Computed values

* dissociative electron capture by gaseous RuO3 to give RuO2⁻ and atomic oxygen: CCSD(T)//ωB97X-D3(BJ) (remark: not checked against measurements; a large triples correction) minimum energy thermochemically required for the reaction at 0 K 2.31 eV